Computed values

compound  case  theory  remark  mean I-Si ICOHP (added I bonded to 1 Si) [eV]  mean I-Si bond order ICOBI (added I bonded to 1 Si)
I-exchanged Si(110):H (one H per top Si atom) with 0.8 H per nm² converted to I  1.25 nm² slab cell  r2SCAN+rVV10  from a provisional projection  -5.08  0.91